Computed values

When rock-salt ZrN [Fm-3m] (+2.25% shear strain between [001] and [110]) is calculated with HISS (remark: without LO-TO splitting), the highest Γ-point phonon frequency is 526 cm-1.
When Ta4Nb3 [No. 191] (-2.4% biaxial strain in the (0001) plane) is calculated with hybrid DFT (HSE06) (remark: without LO-TO splitting), the highest Γ-point phonon frequency is 345 cm-1.
We ran DFT-PBEsol on chalcopyrite silver aluminum disulfide [No. 122] (remark: without LO-TO splitting) and found that its highest Γ-point phonon frequency is 435 cm-1.
When ScRu2P2 [No. 139] is calculated with MACE-MPA-0 (machine-learned potential) (remark: without LO-TO splitting), the highest Γ-point phonon frequency is 430 cm-1.
We ran PET-MAD-S 1.6 (machine-learned potential) on Cs2Ge2BrCl5 [Cm] (remark: without LO-TO splitting) and found that its highest Γ-point phonon frequency is 310 cm-1.
When Ba2SeH2 [No. 139] is calculated with BEEF-vdW (remark: without LO-TO splitting), the highest Γ-point phonon frequency is 833 cm-1.
We ran GAM on GaHBr [Immm] (remark: without LO-TO splitting) and found that its highest Γ-point phonon frequency is 4386 cm-1.
We ran r2SCAN+D3(BJ) on BiN2F5 [Immm] (+2.4% shear strain between [010] and [100]) (remark: doubtful: the cell may not be fully relaxed; without LO-TO splitting) and found that its highest Γ-point phonon frequency is 2413 cm-1.
We ran PET-MAD-S 1.6 (machine-learned potential) on Ba2Cd2Au4ZnCu [No. 21] (remark: without LO-TO splitting) and found that its highest Γ-point phonon frequency is 144 cm-1.
When ZnSnSe [No. 156] is calculated with DFT (r2SCAN) (remark: without LO-TO splitting), the highest Γ-point phonon frequency is 156 cm-1.
When In3NAs2 [No. 156] is calculated with DFT (LDA) (remark: without LO-TO splitting), the highest Γ-point phonon frequency is 497 cm-1.
We ran DFT (r2SCAN) on Ba2Lu2O5 [No. 123] (remark: without LO-TO splitting) and found that its highest Γ-point phonon frequency is 724 cm-1.